{"formula": "In2CrF6", "sg": "P-1", "xc": "r2SCAN+U", "electron density of states mass [m_e]": 1.7, "effective density of conduction states at 300 K [per cm³]": 5.4e+19, "distance to the next conduction band of its spin [eV]": 0.84, "hole mass [m_e]": 13, "hole density of states mass [m_e]": 11, "effective density of valence states at 300 K [per cm³]": 9.1e+20}
{"formula": "YVO3", "sg": "Imma", "xc": "r2SCAN+U", "electron density of states mass [m_e]": 4.0, "effective density of conduction states at 300 K [per cm³]": 2e+20, "distance to the next conduction band of its spin [eV]": 0.30, "hole mass [m_e]": 7.0, "hole density of states mass [m_e]": 11, "effective density of valence states at 300 K [per cm³]": 8.6e+20}
{"formula": "NaLi2TiCl6", "sg": "P1", "xc": "r2SCAN+U", "electron density of states mass [m_e]": 7.5, "effective density of conduction states at 300 K [per cm³]": 5.1e+20, "distance to the next conduction band of its spin [eV]": 0.01, "distance to the conduction bottom of the other spin [eV]": 0.65, "hole mass [m_e]": 7.6, "hole density of states mass [m_e]": 4.7}
{"formula": "Ba2YNbO6", "sg": "Pn-3", "xc": "r2SCAN meta-GGA", "electron density of states mass [m_e]": 5.4, "effective density of conduction states at 300 K [per cm³]": 3.1e+20, "distance to the next conduction band [eV]": 0.00, "hole mass [m_e]": 2.2, "hole density of states mass [m_e]": 7.0, "effective density of valence states at 300 K [per cm³]": 4.7e+20}
{"formula": "Sr3MoN4", "sg": "C2/c", "xc": "r2SCAN meta-GGA", "electron density of states mass [m_e]": 1.2, "effective density of conduction states at 300 K [per cm³]": 3.2e+19, "distance to the next conduction band [eV]": 0.33, "hole mass [m_e]": 14, "hole density of states mass [m_e]": 12, "effective density of valence states at 300 K [per cm³]": 1e+21}
{"formula": "RbCrCl3", "sg": "C2/c", "xc": "r2SCAN+U+rVV10", "electron density of states mass [m_e]": 8.3, "effective density of conduction states at 300 K [per cm³]": 6e+20, "distance to the next conduction band of its spin [eV]": 0.00, "distance to the conduction bottom of the other spin [eV]": 0.03, "hole mass [m_e]": 12, "hole density of states mass [m_e]": 7.6}
{"formula": "Rb2NaHoF6", "sg": "I4/m", "xc": "r2SCAN meta-GGA", "electron density of states mass [m_e]": 0.51, "effective density of conduction states at 300 K [per cm³]": 9e+18, "distance to the next conduction band [eV]": 1.81, "hole mass [m_e]": 7.6, "hole density of states mass [m_e]": 22, "effective density of valence states at 300 K [per cm³]": 2.7e+21}
{"formula": "C19H16ClRh", "sg": "C2", "xc": "r2SCAN+rVV10", "electron density of states mass [m_e]": 12, "effective density of conduction states at 300 K [per cm³]": 1e+21, "distance to the next conduction band [eV]": 0.28, "hole density of states mass [m_e]": 18, "effective density of valence states at 300 K [per cm³]": 1.9e+21, "distance to the next valence band [eV]": 0.47}
{"formula": "AlV3O6", "sg": "C2", "xc": "r2SCAN+U", "electron density of states mass [m_e]": 6.1, "effective density of conduction states at 300 K [per cm³]": 3.8e+20, "distance to the next conduction band of its spin [eV]": 0.54, "distance to the conduction bottom of the other spin [eV]": 0.79, "hole density of states mass [m_e]": 14, "effective density of valence states at 300 K [per cm³]": 1.3e+21}
{"formula": "LiP5", "sg": "Pna21", "xc": "r2SCAN meta-GGA", "electron density of states mass [m_e]": 1.2, "effective density of conduction states at 300 K [per cm³]": 3.5e+19, "distance to the next conduction band [eV]": 0.00, "hole mass [m_e]": 0.73, "hole density of states mass [m_e]": 1.8, "effective density of valence states at 300 K [per cm³]": 6.1e+19}
{"formula": "SrLaAsTe", "sg": "R3m", "xc": "r2SCAN+rVV10", "electron density of states mass [m_e]": 1.0, "effective density of conduction states at 300 K [per cm³]": 2.6e+19, "distance to the next conduction band [eV]": 1.61, "hole mass [m_e]": 0.65, "hole density of states mass [m_e]": 0.97, "effective density of valence states at 300 K [per cm³]": 2.4e+19}
{"formula": "Cs2CuHgCl6", "sg": "I4/mmm", "xc": "r2SCAN+rVV10", "electron density of states mass [m_e]": 4.7, "effective density of conduction states at 300 K [per cm³]": 2.5e+20, "distance to the next conduction band of its spin [eV]": 1.53, "hole mass [m_e]": 2.3, "hole density of states mass [m_e]": 3.4, "effective density of valence states at 300 K [per cm³]": 1.6e+20}